Compound & System & Functional & Remark & Result \\
\hline
pristine TiN(100) & MoF6 adsorbed on a full inhibitor layer of butanethiol (bound by BuSH → C4H9S* + ½ H2; 5.6 per nm²), less one molecule per cell,, supercell area of 1.78 nm² & transition-state theory on rev-vdW-DF2//r2SCAN+rVV10 & not checked against measurements; it binds more strongly between the inhibitors; the adsorbed precursor is ionized, so this holds only at about one per cell; the reference layer relaxed to a lower form; with estimated vibrations & Arrhenius E$_{des}$ for intact molecular desorption at 400 °C 0.75 eV; log10 of the first-order rate constant for molecular desorption in s⁻¹ at 250 °C 8.0; log10 of the first-order rate constant for molecular desorption in s⁻¹ at 400 °C 9.7; log10 of the first-order rate constant for molecular desorption in s⁻¹ at 550 °C 10.7 \\
hydroxylated monoclinic ZrO2(-111), with 4.5 bridging OH per nm² & tetrakis(dimethylamido)hafnium adsorbed on a full inhibitor layer of butylphosphonic acid (bound by BuPO3H2 + OH* → PC4H10O3* + H2O; 4.5 per nm²), less one molecule per cell,, 1.33 nm² cell & transition-state theory on HSE06-D3(BJ)//r2SCAN+rVV10 & not checked against measurements; the reference layer relaxed to a lower form; with estimated vibrations & Arrhenius E$_{des}$ for intact molecular desorption at 250 °C 0.79 eV; log10 of the first-order rate constant for molecular desorption in s⁻¹ at 150 °C 9.7; log10 of the first-order rate constant for molecular desorption in s⁻¹ at 250 °C 11.5; log10 of the first-order rate constant for molecular desorption in s⁻¹ at 350 °C 12.7 \\
amorphous SiO$_{2}$ film surface with an areal OH density of 4.1/nm² & MoO2Cl2 adsorbed on a full inhibitor layer of butanoic acid (bound by nPrCOOH + OH* → C4H7O2* + H2O; 3.4 per nm²), supercell area of 1.45 nm² & transition-state theory on r2SCAN+rVV10 & not checked against measurements; one patch of a glass that a learned potential made; the slab has a lower form; with estimated vibrations & Arrhenius E$_{des}$ for intact molecular desorption at 400 °C 0.77 eV; log₁₀ of the Arrhenius prefactor for desorption of the intact molecule, in s⁻¹, at 400 °C 17.9; log10 of the first-order rate constant for molecular desorption in s⁻¹ at 250 °C 10.5; log10 of the first-order rate constant for molecular desorption in s⁻¹ at 400 °C 12.2; log10 of the first-order rate constant for molecular desorption in s⁻¹ at 550 °C 13.2 \\
amorphous Al$_{2}$O$_{3}$ film surface with an areal OH density of 7.2/nm² & MoO2Cl2 adsorbed on a full inhibitor layer of benzenethiol (bound by PhSH + OH* → C6H5S* + H2O; 2.7 per nm²), less one molecule per cell,, supercell area of 1.11 nm² & transition-state theory on r2SCAN+rVV10 & not checked against measurements; one patch of a glass that a learned potential made; the slab has a lower form; with estimated vibrations & Arrhenius E$_{des}$ for intact molecular desorption at 400 °C 1.19 eV; log₁₀ of the Arrhenius prefactor for desorption of the intact molecule, in s⁻¹, at 400 °C 17.3; log10 of the first-order rate constant for molecular desorption in s⁻¹ at 250 °C 5.8; log10 of the first-order rate constant for molecular desorption in s⁻¹ at 400 °C 8.4; log10 of the first-order rate constant for molecular desorption in s⁻¹ at 550 °C 10.0 \\
non-crystalline Si$_{3}$N$_{4}$ with 4.3 surface NH$_{2}$ and 4.3 surface NH per square nanometer & (cyclopentadienyl)tris(dimethylamido)hafnium adsorbed on a full inhibitor layer of butanal (bound by butanal → C4H8O*; 0.9 per nm²), supercell area of 1.16 nm² & transition-state theory on rev-vdW-DF2//r2SCAN+rVV10 & not checked against measurements; one patch of a glass that a learned potential made; the slab has a lower form; with estimated vibrations & Arrhenius E$_{des}$ for intact molecular desorption at 250 °C 0.87 eV; log10 of the first-order rate constant for molecular desorption in s⁻¹ at 150 °C 8.7; log10 of the first-order rate constant for molecular desorption in s⁻¹ at 250 °C 10.7; log10 of the first-order rate constant for molecular desorption in s⁻¹ at 350 °C 12.1 \\
clean W(110) surface & trimethylaluminium adsorbed on a full inhibitor layer of acetic acid (bound by AcOH → C2H3O2* + ½ H2; 7.4 per nm²), supercell area of 1.48 nm² & transition-state theory on r2SCAN+rVV10 & not checked against measurements; with estimated vibrations & Arrhenius E$_{des}$ for intact molecular desorption at 250 °C 1.31 eV; log₁₀ of the Arrhenius prefactor for desorption of the intact molecule, in s⁻¹, at 250 °C 19.3; log10 of the first-order rate constant for molecular desorption in s⁻¹ at 150 °C 3.7; log10 of the first-order rate constant for molecular desorption in s⁻¹ at 250 °C 6.7; log10 of the first-order rate constant for molecular desorption in s⁻¹ at 350 °C 8.7 \\
clean Mo(110) surface & TaCl5 adsorbed on a full inhibitor layer of butanethiol (bound by BuSH → C4H9S* + ½ H2; 5.9 per nm²), supercell area of 1.54 nm² & transition-state theory on rev-vdW-DF2//r2SCAN+rVV10 & not checked against measurements; with estimated vibrations & Arrhenius E$_{des}$ for intact molecular desorption at 400 °C 0.49 eV; log10 of the first-order rate constant for molecular desorption in s⁻¹ at 250 °C 11.9; log10 of the first-order rate constant for molecular desorption in s⁻¹ at 400 °C 13.0 \\
Cu$_{2}$O(100) model of the Cu native oxide, with 5.6 bridging OH sites per nm² & HfCl4 adsorbed on a full inhibitor layer of ethanol (bound by EtOH + OH* → C2H5O* + H2O; 5.6 per nm²), less one molecule per cell,, supercell area of 1.43 nm² & transition-state theory on r2SCAN+rVV10 & not checked against measurements; with estimated vibrations & Arrhenius E$_{des}$ for intact molecular desorption at 250 °C 1.01 eV; log₁₀ of the Arrhenius prefactor for desorption of the intact molecule, in s⁻¹, at 250 °C 17.4; log10 of the first-order rate constant for molecular desorption in s⁻¹ at 150 °C 5.3; log10 of the first-order rate constant for molecular desorption in s⁻¹ at 250 °C 7.7; log10 of the first-order rate constant for molecular desorption in s⁻¹ at 350 °C 9.2 \\
amorphous HfO2 with 6.7 OH per nm² & dimethylbis(methylcyclopentadienyl)hafnium adsorbed on a full inhibitor layer of (dimethylamino)trimethylsilane (bound by SiMe3(NMe2) + H* → SiC3H9* + C2H7N; 2.5 per nm²), less one molecule per cell,, 1.19 nm² cell & transition-state theory on HSE06-D3(BJ)//r2SCAN+rVV10 & not checked against measurements; one patch of a glass that a learned potential made; with estimated vibrations & Arrhenius E$_{des}$ for intact molecular desorption at 250 °C 1.18 eV; log10 of the first-order rate constant for molecular desorption in s⁻¹ at 150 °C 4.3; log10 of the first-order rate constant for molecular desorption in s⁻¹ at 250 °C 7.0; log10 of the first-order rate constant for molecular desorption in s⁻¹ at 350 °C 8.8 \\
bare Ru(0001) & MoCl5 adsorbed on a full inhibitor layer of 3-hexyne (bound by hexyne → C6H9* + ½ H2; 3.2 per nm²), 1.57 nm² cell & transition-state theory on r2SCAN+rVV10 & not checked against measurements; each molecule is taken to wait as the bound ion; the adsorbed precursor is ionized, so this holds only at about one per cell; with estimated vibrations & Arrhenius E$_{des}$ for intact molecular desorption at 400 °C 1.52 eV; log₁₀ of the Arrhenius prefactor for desorption of the intact molecule, in s⁻¹, at 400 °C 16.8; log10 of the first-order rate constant for molecular desorption in s⁻¹ at 250 °C 2.2; log10 of the first-order rate constant for molecular desorption in s⁻¹ at 400 °C 5.5; log10 of the first-order rate constant for molecular desorption in s⁻¹ at 550 °C 7.5 \\
bare Cu(111) & bis(ethylcyclopentadienyl)ruthenium adsorbed on a full inhibitor layer of trichloro(propyl)silane (bound by Si(nPr)Cl3 → SiC3H7Cl2* + Cl*; 2.0 per nm²), 1.48 nm² cell & transition-state theory on rev-vdW-DF2//r2SCAN+rVV10 & not checked against measurements; with estimated vibrations & Arrhenius E$_{des}$ for intact molecular desorption at 250 °C 0.68 eV; log10 of the first-order rate constant for molecular desorption in s⁻¹ at 150 °C 10.1; log10 of the first-order rate constant for molecular desorption in s⁻¹ at 250 °C 11.7; log10 of the first-order rate constant for molecular desorption in s⁻¹ at 350 °C 12.7 \\